crystal & space group & system & functional & remark & result \\
\hline
aqueous-phase Si–N bond breaking by H$_3$PO$_4$ in silicon nitride modeled by the Si(NH$_2$)F$_2$-NHSiH$_3$ cluster & - & 3 further explicit waters, etchant at 1 mol/L, associative path & ωB97M-V/SMD//B3LYP-D4 & this method missed its lab check & electronic energy of the reactant complex relative to the separated reactants -38.5 kJ/mol; electronic energy of the first intermediate relative to the separated reactants (adduct) -106.9 kJ/mol; electronic energy of the second transition state relative to the separated reactants (Si-O forms) -77.6 kJ/mol; electronic energy of the second intermediate relative to the separated reactants (adduct) -99.8 kJ/mol; electronic energy of the third transition state relative to the separated reactants (H transfer) -97.6 kJ/mol; electronic energy of the third intermediate relative to the separated reactants (adduct) -143.5 kJ/mol \\
gaseous InCl2(OMe) & - & name: dichloro(methoxo)indium & r2SCAN-D4//ωB97X-D3(BJ) & not checked against measurements & vertical ionization energy 10.03 eV; adiabatic ionization energy 9.35 eV; vertical electron affinity 0.90 eV; adiabatic electron affinity 2.22 eV; anion vertical detachment energy 3.31 eV \\
Re substitutional at the Se site of freestanding single-layer 2H-WSe$_2$ & - & - & r2SCAN+rVV10 + SOC & such values missed their lab check & transition level above valence band (+1/0) -0.20 eV; transition level below conduction band (+1/0) 1.61 eV; transition level relative to the vacuum level (+1/0) -5.29 eV; transition level above valence band (0/-1) 1.20 eV; transition level below conduction band (0/-1) 0.22 eV; transition level relative to the vacuum level (0/-1) -3.89 eV \\
the reaction Rh(CH2CHCH2)3* → Rh(CH2CHCH2)2* + CH2CHCH2* on Rh(111) precovered with 5.1 H per nm² & - & 1.57 nm² cell & harmonic transition-state theory on RPBE//rev-vdW-DF2 & only an estimate, as no saddle converged; may be too fast, as any rise to the separated fragments isn't counted; the reactant is unbound in this method, so this means little & log10 of the forward rate constant in s⁻¹ (200 °C) 11.9; log10 of the forward rate constant in s⁻¹ (300 °C) 12.1; log10 of the forward rate constant in s⁻¹ (400 °C) 12.3 \\
vacancy-compensated, anion-doped Pca2₁ HfO$_2$ with N on 3.12% of anion sites and 1.56% of O sites empty & - & (111) film at 0% biaxial strain, Hf32O61N2 cell & PBEsol & not checked against measurements & lattice constant a 5.235 Å; lattice constant b 5.019 Å; lattice constant c 5.058 Å \\
zinc-blende SeZn & - & substitutional chromium impurity at the zinc site (Cr$_{\mathrm{Zn}}$) & r2SCAN with HSE06 band edges & less sure for a partly filled d or f shell; a charge may not be stable; the host's gap may be too narrow; this method missed its lab check & transition level above valence band (+2/+1) 0.04 eV; transition level below conduction band (+2/+1) 2.38 eV \\
4H-CSi & P6$_3$mc & vacancy–magnesium defect pair (V$_{\mathrm{C}}$–Mg$_{\mathrm{Si}}$), 4H polytype, charge -1, spin 1/2, on the hexagonal site of C and the quasi-cubic site of Si, about Cs symmetry, nucleus: Si with 3 C at 1.88 Å, with the most spin & HSE06 & the isotropic part lacks core polarization & isotropic ²⁹Si hyperfine coupling a -348 MHz; axial ²⁹Si hyperfine coupling b (A∥ = a + 2b) -50.2 MHz \\
the gas-phase dissociation SiFClBrI⁻ → SiFClI + Br⁻ & - & - & ωB97M-V//ωB97X-D3(BJ) & not checked against measurements & dissociation energy at 0 K 1.91 eV \\